{"formula": "ScInS2", "sg": "R3m", "xc": "DFT-HSE06", "formation energy [eV/atom]": -1.4}